DFT results

* rhombohedral KNbO3, +0.8% biaxial strain in the (0001) plane: GGA-PBE a-axis length 5.781 Å, unit cell dimension c 7.035 Å, ρ 4.404 g cm⁻³, average distance from each atom to its closest neighbor 2.070 Å, minimum first-shell distance around O 1.891 Å, longest O bond length in the first coordination shell 1.891 Å; vs measured: unstrained KNbO3 (Amm2): density = 4.64 g/cm³ (298 K)
* Cu3Ni in No. 221: GGA-PBE DOS within ~0.2 eV of E_F 0.526 states/eV per atom
* ordered Sn0.5Si0.5S2 in No. 3: TPSS (remark: doubtful: it includes the strain energy of another functional's geometry) E_f -0.43 eV/atom
* ReAg2Cl6 in No. 148: MS2 largest single-site spin moment (m_max) 2.316 μB
* Mn3Fe2Ni5 in No. 123: MEAM (force field) V/N 11.7 A^3/atom
* Ag2CoMnO4 in No. 119: PW91 DOS within ~0.2 eV of E_F 0.791 states/eV per atom, spin polarization near the Fermi level -33.89 %, largest single-site spin moment (m_max) 3.823 μB
* rock-salt NbC in Fm-3m, at 4.5 GPa: WC DOS within ~0.2 eV of E_F 0.355 states/eV per atom, Fermi velocity averaged over the Fermi surface 8.281 10⁵ m/s
* ordered Hf0.75Zr0.25O2 in No. 111, -3.6% biaxial strain in the (001) plane, other dimensions held: PET-MAD-S 1.6+D3(BJ) (machine-learned potential) lowest optical phonon frequency at Γ (imaginary shown as negative) 105.5 1/cm